{"formula": "CsTl₂InBr₄", "sg": "P2/m", "xc": "PBEsol", "remark": "doubtful", "hole effective mass (harmonic mean over directions) [m0]": 0.373}